Compound, Case, Functional, Remark, Result
bare β-Si3N4(10-10), "etch step HBr(g) → Br (on 1 Si) + H (on 1 N) (HBr splitting its H-Br bond, starting over Si and N), 1.32 nm² cell", r2SCAN+rVV10, -, ZPE correction to E_a (adsorbed state → TS) -0.05 eV; zero-point vibrational energy (ZPVE) contribution to the transition state energy relative to isolated reactants 0.00 eV; vibrational zero-point correction to ΔE_ads of the unreacted molecule 0.05 eV; ΔE_ZPE for forming the product from the separated reactants 0.17 eV
unpassivated MgO(100) surface, "ligand transfer O* + Hacnac → O-H* + acnac* (acnac = 4-iminopent-2-en-2-olate), which hands acnac to a top Mg atom (originally bonded to 5 O), in-plane supercell area: 1.41 nm2", r2SCAN+rVV10, -, "ΔZPE of activation from the adsorbed state -0.12 eV; ZPE correction to E_TS (referenced to separated reactants) -0.11 eV; change in zero-point energy on adsorption, before reaction 0.01 eV"
α-cristobalite SiO2(101) slab with 4.9 single Si–OH groups per square nanometer of surface, "reaction O-H* + BEt3 → O-BEt2* + C2H6 (first ligand exchange), computational cell spanning 1.63 nm^2", r2SCAN+rVV10, -, ΔZPE (adsorbed reactants → transition state) -0.08 eV; ZPE contribution to the barrier height measured from the separated reactants -0.06 eV; ΔZPE_ads (pre-reaction state) 0.02 eV; vibrational zero-point energy of the separated products relative to the separated reactants -0.01 eV
bare amorphous Al2O3, "etch step CHF3(g) → CF2 (near the surface, with no covalent bond to it) + F (on 1 Al) + H (on 1 O) (CHF3 breaking its C-F bond), 1.11 nm² cell", r2SCAN+rVV10, one patch of a glass that a learned potential made; other bonds change too, ZPE correction to E_a (adsorbed state → TS) -0.16 eV; zero-point vibrational energy (ZPVE) contribution to the transition state energy relative to isolated reactants -0.14 eV